Simulation summary

With r²SCAN, we obtain for Nb8Pd intermetallic (I4/mmm, no. 139) a density of states N(E) averaged over approximately E_F ± 0.2 eV of 0.841 states/eV per atom.
Calculations on Ba3Al2Zn (P4/mmm) with r²SCAN+D4 yield a calculated band gap E_g of 0.00 eV.
With PBEsol, we obtain for La4NiPt3Si4 (lanthanum nickel platinum silicide) (C2, no. 5) (under 0.5 GPa) a lowest zone-centre optic mode frequency (negative when imaginary) of 62.18 cm^-1.
Calculations on Cs2RbBr3F6 (C2/m, no. 12) with PBEsol+D3(BJ) (remark: doubtful: it includes the strain energy of another functional's geometry) yield an E_mix (ref. RbBrF2 and CsBrF2, both R-3m) of -0.025 meV/atom.